Q: What does r²SCAN give for a neutral scandium vacancy defect (Va_Sc) in zircon-type scandium orthovanadate?
A: The vacancy-induced change in total magnetic moment is 1 μ_B.